Ru_6 on β-Si<sub>3</sub>N<sub>4</sub>(10-10) (4.5 NH<sub>2</sub> nm⁻² and 4.5 NH nm⁻²), lowest form found, unreacted with the surface by PBEsol (remark: the same calculation in r2SCAN+rVV10 missed its lab check; the flat form isn't level) → energy per atom relative to the bulk metal 2.76 eV, binding energy per atom against free atoms (positive if bound) 5.01 eV
Zn_2 on ML 1T-SnS<sub>2</sub>, lowest form found, unreacted with the surface by rev-vdW-DF2 (remark: the same calculation in r2SCAN+rVV10 missed its lab check; a cluster changed between flat and heaped in this method; the flat form isn't level) → energy per atom relative to the bulk metal 0.49 eV, binding energy per atom against free atoms (positive if bound) 0.62 eV
4-atom Nb cluster on CH<sub>3</sub>-terminated Si(111), with one CH<sub>3</sub> per top-layer Si atom, lowest form found, unreacted with the surface by r²SCAN+rVV10 (remark: this method missed its lab check; rests on an intact structure that is metastable against reacting with the surface) → energy per atom relative to the bulk metal 3.51 eV, binding energy per atom against free atoms (positive if bound) 3.25 eV, energy to split into adsorbed clusters of 2 and 2 atoms 4.61 eV
clean IrO<sub>2</sub>(110) surface with an adsorbed W_6 cluster, lowest form found, unreacted with the surface by PBEsol (remark: the same calculation in r2SCAN+rVV10 missed its lab check; may include a change of the surface itself; a larger cell may hold a lower, longer shape; rests on an intact structure that is metastable against reacting with the surface; the thin slab distorts) → energy per atom relative to the bulk metal 1.32 eV, binding energy per atom against free atoms (positive if bound) 7.82 eV, energy to split into adsorbed clusters of 4 and 2 atoms -0.02 eV, energy to split into adsorbed clusters of 3 and 3 atoms 0.75 eV
Mo5 cluster adsorbed on the clean (-111) surface of monoclinic ZrO<sub>2</sub>, lowest form found, unreacted with the surface by rev-vdW-DF2 (remark: the same calculation in r2SCAN+rVV10 missed its lab check) → energy per atom relative to the bulk metal 2.32 eV, binding energy per atom against free atoms (positive if bound) 4.44 eV, energy to split into adsorbed clusters of 3 and 2 atoms 2.98 eV
5-atom Pd cluster on α-SiO<sub>2</sub>(101) (cristobalite) with a surface F density of 4.9 nm⁻², lowest form found, unreacted with the surface by rev-vdW-DF2 (remark: the same calculation in r2SCAN+rVV10 missed its lab check) → energy per atom relative to the bulk metal 2.07 eV, binding energy per atom against free atoms (positive if bound) 1.95 eV
supported Pd_6 on the bare CoSi<sub>2</sub>(111) surface terminated by the Si-Co-Si trilayer, lowest form found, unreacted with the surface by r²SCAN+rVV10 (remark: this method missed its lab check; a larger cell may hold a lower, longer shape; this method wrongly makes the bulk metal magnetic; the flat form isn't level) → energy per atom relative to the bulk metal -0.52 eV
clean GaAs(110) surface with an adsorbed Mo_2 cluster, lowest form found, including any reaction with the surface by PBEsol (remark: the same calculation in r2SCAN+rVV10 missed its lab check; an atom lies within the surface; it reacts with the surface, and a lower structure may well be missing) → energy per atom relative to the bulk metal 1.94 eV